Formula	Symmetry	Theory	Result
Au4 Ba1 Sn6	#187	DFT (r2SCAN)	average Bader volume of Ba 27.1 Å3; average Bader volume of Au 26.5 Å3; average Bader volume of Sn 23.5 Å3
Pd1 Pt1	#141	DFT (r2SCAN)	average Bader volume of Pd 14.0 Å3; average Bader volume of Pt 16.3 Å3
As4 Hf2 Ni1 Pd3 Zr1	#6	DFT (r2SCAN)	average Bader volume of Hf 13.8 Å3; average Bader volume of Zr 13.9 Å3; average Bader volume of Ni 13.5 Å3; average Bader volume of Pd 17.9 Å3; average Bader volume of As 20.9 Å3
As1 Bi1 F8	#11	r2SCAN+rVV10	average Bader volume of Bi 16.4 Å3; average Bader volume of As 5.0 Å3; average Bader volume of F 14.1 Å3